Simulation summary

TiCu2 (Cmcm), +0.75% uniaxial deformation along [001]
functional: DFT-r2SCAN
maximum distance from Ti to its first-shell neighbors: 2.934 Å
mean ε_trans: -0.176 %

Nb5Fe (C2/m)
functional: SevenNet-l3i5 (machine-learned potential)
remark: without LO-TO splitting
maximum zone-center phonon frequency (no LO-TO splitting): 236 1/cm

Mg2Sn2STe3 (P4mm)
functional: DFT-r2SCAN
volume: 27.9 Å³ per atom

Co6Cu2AgAl6 (Fmmm)
functional: DFT-PBEsol
length of lattice vector a: 3.970 Å
cell parameter along the b axis: 11.92 Å
unit cell dimension c: 15.56 Å
density: 6.772 g/cc
average nearest-neighbour interatomic distance: 2.463 Å

Ga2GeS5 (Cmcm)
functional: DFT-PBEsol
volume: 24.4 Å³ per atom

In3N2Sb (P31m)
functional: SCAN
D(E) averaged from about 0.4 eV below to about 0.4 eV above E_F: 0.205 states/eV per atom

MgLuCu2 (Fm-3m)
functional: DFT-PBEsol
density: 8.045 g/cc
average nearest-neighbour interatomic distance: 2.797 Å
length of lattice vector a: 6.459 Å
⟨d_NN⟩ (Lu site, 8-fold coordination): 2.797 Å

NiAs-type NbS (P63/mmc)
functional: DFT-PBEsol
elastic constant C13: 147.0 GPa
elastic constant C33: 381.6 GPa
elastic constant C44: 189.6 GPa
Poisson's ratio (Voigt–Reuss–Hill average): 0.266
longitudinal sound velocity v_l (polycrystalline): 7.107 km s⁻¹
transverse sound velocity v_t of the polycrystalline aggregate: 4.012 km s⁻¹

CuAg3Mo2Te8 (F222), (010)-plane biaxial strain: +2%
functional: CAM-B3LYP
calculated band gap: 2.91 eV

Sr4BiBr5 (C2/m)
functional: DFT-r2SCAN
volume: 39.1 Å³ per atom

VPt3Se5Te3 (P3m1)
functional: DFT-HSE06
magnetization M: 0.14 μB per atom

TaNb2Cr4Mo (Pmmm)
functional: MACE-MPA-0 (machine-learned potential)
volume: 14.8 Å³ per atom

Ca2Al2Se5 (P-3m1)
functional: rev-vdW-DF2
elastic constant C13: 17.71 GPa
elastic constant C33: 50.56 GPa
elastic constant C44: 13.63 GPa
Poisson's ratio (Voigt–Reuss–Hill average): 0.280

C18H12N2O2 (C2)
functional: PET-OMat-S+D3(BJ) (machine-learned potential)
remark: without LO-TO splitting
maximum zone-center phonon frequency (no LO-TO splitting): 3145 1/cm

Au4In (Imma)
functional: DFT-HSE06
volume: 18.5 Å³ per atom

C3F6 (P-1), at 1 gigapascals
functional: r2SCAN+D3(BJ)
length of lattice vector a: 5.742 Å
cell parameter along the b axis: 6.031 Å
unit cell dimension c: 6.258 Å
density: 2.418 g/cc
average nearest-neighbour interatomic distance: 1.326 Å
shortest F nearest-neighbour distance: 1.303 Å